Simulation summary

* Pd5InSe in P4/mmm: DFT (r2SCAN) DOS(EF) 0.46 per eV per atom